Calculated properties

[DD-RSH-CAM + a hydrogenic model with r²SCAN's band mass] MgO2Zn (Pmc21, orthorhombic), bismuth on the magnesium site, chemically ordered alloy (remark: spin-orbit coupling matters here, and is left out; the host's gap may be too wide): trap level Et − Ev (0/+1) = 5.65 eV, donor ionization energy (0/+1) = 0.08 eV
[DD-PBE0 on HSE06 geometries] beta-Si3N4 (P63/m), Ge on Si's site next to Mg on Si's site, charge -1, spin 1/2, about Cs symmetry, nucleus: Ge with 4 N at 1.81 to 1.82 Å, part of the defect, 1.82 Å from the atom with the most spin: ⁷³Ge quadrupolar coupling constant = -11.7 MHz, atomic spin population (Voronoi partitioning) = -0.002 electrons
[RPBE on rescaled r²SCAN geometries] Al3Zr (zirconium trialuminide) (I4/mmm, tetragonal), freestanding 2.8 nm (001) film, D0₂₃, 19 atomic layers, symmetric Al termination, cleaved 2.14 Å above the next Al–Zr plane: density of states at the Fermi level = 0.397 states/(eV atom)
[rev-vdW-DF2] AlH3(N(CH3)3) adsorbed on Ru(0001) precovered with 3.1 Me-amd per nm², 1.59 nm² cell, Me-amd: N,N'-dimethylacetamidinate (remark: this method missed its lab check on clean surfaces; it may split as it lands; the clean surface's cell may differ in width): ΔΔE_ads vs. clean surface (positive = weaker binding) = 1.92 eV
[hybrid DFT (HSE06)] alpha-gallium nitride, lithium on the gallium site paired with aluminum on the gallium site, charge -1, spin 1/2, about C1 symmetry, nucleus: Al with 4 N at 1.83 to 1.92 Å, part of the defect, 3.87 Å from the atom with the most spin: e²qQ/h of ²⁷Al = -6.32 MHz, quadrupolar asymmetry parameter ηQ = 0.28, atomic spin population (Voronoi partitioning) = -0.001 electrons
[r²SCAN+rVV10] rearranged form of fluorinated wurtzite ZnO(10-10), with F, after adsorbing 1.5 HF per nm², reaction HF(g) → HF(surface, split or whole), 1.34 nm² cell (remark: not checked against measurements; a rebuilt layer, which a real surface needn't reach): average ΔE of reaction over the coverage range from zero to the present coverage = -0.93 eV, mean energy of reaction for raising the coverage from 0.7 per nm² to this value = -0.96 eV
[HSE06 ΔSCF on r²SCAN geometries] zincblende gallium arsenide, missing arsenic atom paired with antisite gallium on the arsenic sublattice, charge -1, atom: Ga with 4 Ga at 2.34 to 2.42 Å, part of the defect (remark: such values missed their lab check, which had only other elements; one k-point can split like atoms by about 0.3 eV): Ga 2p XPS chemical shift relative to the defect-free host = -1.85 eV
[PW6B95-D3(BJ)//ωB97X-D3(BJ)] homogeneous gas reaction WO2Cl2 + H2S → WO(OH)(SH)Cl2 (addition route) (remark: not checked against measurements): molar reaction enthalpy ΔrH at T = 298 K = -16.2 kJ mol⁻¹
[LAK on r²SCAN geometries] a-GaZnO (Ga:Zn = 1:1), Ga atom (bonded to 4 O; 3.41 Å from the defect) at interstitial H (charge -1; as H on metal; nearest metals Zn at 1.6 Å, Zn at 1.6 Å, Ga at 2.7 Å, Ga at 3.0 Å and Ga at 3.4 Å) (remark: such values missed their lab check; a learned potential made the glass; usually not the lowest form at this charge; includes a lasting rearrangement of the glass; the sign means little, as η is near 1): ⁷¹Ga NMR quadrupolar coupling parameter C_Q = -5.6 MHz
[RPBE on r²SCAN geometries] N3Ta4 (I4/mmm, tetragonal), zinc in an interstitial position, rock-salt (B1) derivative with ordered vacancies (remark: not checked against measurements): solution energy of Zn relative to bulk Zn = 4.35 eV
[RPBE//rev-vdW-DF2] reaction Ni(CH2CHCH2)(Cp)* → Ni(cyclo[CCHCHCHCH])(CH2CHCH2)* + H* on Ni/Si-terminated NiSi(111) precovered with 3.5 CH3 per nm², surface cell area 1.16 nm² (remark: the barrier may be far too high, as the path may not begin at the reactant's lowest pose; the layer rearranges into a higher form than its reference, and a lower one may exist): saddle-point energy with respect to the gaseous reactant = 2.05 eV
[HISS] V_O near the interfaces of a ZrO2/SiO2 bilayer on Si(001), 3.7 Å deep in a-ZrO2, measured from interface 3, the 2nd SiO2/ZrO2 interface, 3-fold Zr-coordinated site (remark: one site in one model; a lower structure may be missing; the same calculation in HSE06 missed its lab check): U_eff (q = +1) = 0.05 eV